First-principles data

Co on La's site in hexagonal La2O3 in P-3m1 (charge 0, spin 2, about Cs symmetry, nucleus: La with 7 O at 2.36 to 2.73 Å, 3.9 Å from the atom with the most spin, mean of 2 alike) was studied in HSE06 hybrid DFT (remark: hardly checked against measurements for such a metal; the isotropic part lacks core polarization), where its principal ¹³⁹La hyperfine value (smallest in size) equals 2.63 MHz, its principal ¹³⁹La hyperfine value (middle in size) equals 2.81 MHz and its principal ¹³⁹La hyperfine value (largest in size) equals 5.11 MHz.